Relaxed structures from a DFT study of the reaction RhCl(CO)2* → RhCl(CO)* + CO* on Si-terminated MnP-type RhSi(011) (axes b < a < c) precovered with 7.6 CH3 per nm²

They can include metastable forms and reference structures, such as a clean host or a free molecule. Learned potentials proposed many of the starting structures, and made any amorphous part.

A slab (C12H36Rh48Si48), relaxed in rev-vdW-DF2 with the first 48 atoms held:
144
Lattice="13.2151 0 0 -5.5688 11.9845 0 0 0 22.5" pbc="T T F"
Si 12.645 1.027 6
Si 5.431 1.414 6
Si 7.949 4.023 6
Si 0.735 4.41 6
Si 3.253 7.019 6
Si 9.255 7.406 6
Si -1.443 10.016 6
Si 4.559 10.403 6
Rh 10.353 0.718 6.726
Rh 1.421 2.201 6.726
Rh 5.657 3.714 6.726
Rh 9.94 5.197 6.726
Rh 0.961 6.71 6.726
Rh 5.244 8.194 6.726
Rh -3.735 9.707 6.726
Rh 0.548 11.19 6.726
Rh 3.475 0.243 6.992
Rh 7.711 1.756 6.992
Rh -1.221 3.239 6.992
Rh 3.015 4.752 6.992
Rh 7.298 6.235 6.992
Rh -1.681 7.748 6.992
Rh 2.602 9.231 6.992
Rh 6.838 10.744 6.992
Si 3.701 2.543 7.718
Si 9.702 2.93 7.718
Si -0.995 5.539 7.718
Si 5.006 5.926 7.718
Si 7.524 8.535 7.718
Si 0.31 8.922 7.718
Si 2.828 11.531 7.718
Si -4.386 11.918 7.718
Si 0.161 2.173 8.795
Si 6.162 2.559 8.795
Si 8.68 5.169 8.795
Si 1.466 5.556 8.795
Si 3.984 8.165 8.795
Si -3.23 8.552 8.795
Si -0.712 11.161 8.795
Si 5.289 11.548 8.795
Rh 6.848 0.35 9.521
Rh 11.084 1.863 9.521
Rh 2.152 3.346 9.521
Rh 6.388 4.859 9.521
Rh -2.544 6.343 9.521
Rh 1.692 7.856 9.521
Rh 5.975 9.339 9.521
Rh -3.004 10.852 9.521
Rh 4.228 1.384 9.734
Rh 8.433 2.936 9.699
Rh -0.46 4.385 9.718
Rh 8.059 7.38 9.695
Rh -0.957 8.927 9.713
Rh 3.347 10.371 9.749
Rh 3.735 5.918 9.753
Rh 7.589 11.963 9.769
Si 9.102 0.728 10.45
Si 1.97 1.096 10.486
Si 4.405 3.724 10.468
Si 10.473 4.069 10.472
Si -0.284 6.708 10.47
Si 5.768 7.07 10.464
Si 8.226 9.719 10.457
Si 1.061 10.064 10.498
Si 5.679 0.428 11.653
Si 11.618 0.8 11.717
Si 0.948 3.378 11.691
Si 6.939 3.815 11.696
Si 9.481 6.39 11.71
Si 2.216 6.799 11.67
Si 4.786 9.383 11.689
Si -2.47 9.763 11.682
Rh 7.7 1.598 12.16
Rh -1.394 3.152 12.207
Rh 7.14 6.164 12.159
Rh -1.698 7.564 12.165
Rh 6.798 10.537 12.178
Rh 3.371 0.073 12.279
Rh 4.969 2.605 12.38
Rh 9.196 4.116 12.39
Rh 2.915 4.588 12.356
Rh 0.272 5.596 12.43
Rh 4.506 7.1 12.411
Rh 8.801 8.573 12.375
Rh 2.483 9.086 12.358
Rh 4.102 11.584 12.383
Rh 0.623 1.071 12.493
Rh -0.174 10.139 12.456
Si 9.843 1.93 13.278
Si 2.727 2.246 13.305
Si 5.264 4.911 13.261
Si -2.023 5.306 13.282
Si 0.426 7.934 13.31
Si 6.548 8.277 13.28
Si -4.271 10.863 13.311
Si 1.85 11.354 13.266
C -1.376 11.486 14.216
H -0.877 10.478 14.335
C 2.328 5.136 14.364
C 3.238 8.821 14.367
C -0.049 1.528 14.504
H 2.421 6.215 14.507
H 3.666 7.814 14.537
H 4.898 0.265 14.553
H 1.29 4.834 14.608
H 4.037 9.55 14.552
H 12.271 0.919 14.662
H -0.289 2.59 14.664
H -2.201 11.412 14.923
H 2.994 4.632 15.067
C 5.703 4.74 15.114
H 2.436 8.964 15.095
H 0.728 1.223 15.205
C 9.94 1.899 15.183
C 2.88 2.243 15.207
C -2.324 5.47 15.157
C 0.254 7.882 15.212
C 6.438 8.279 15.183
C -4.264 10.581 15.197
C 1.77 11.583 15.157
H 6.688 5.205 15.274
H 7.034 0.631 15.383
H 5.774 3.682 15.41
H -2.716 6.476 15.375
H -0.813 7.714 15.416
H 3.869 2.639 15.48
H 10.153 4.732 15.5
H 5.737 7.511 15.537
H -3.699 9.673 15.461
H 7.903 10.427 15.485
H 10.099 0.883 15.571
H 2.814 1.221 15.597
H 8.974 2.265 15.567
H 10.739 2.548 15.562
H 7.435 8.053 15.595
H 6.113 9.254 15.575
H 2.772 11.429 15.584
H 2.116 2.849 15.708
H -1.391 5.329 15.725
H 0.827 7.073 15.688
H 0.54 8.834 15.682
H 1.071 10.894 15.653
H 4.974 5.242 15.768
H -3.883 11.419 15.797
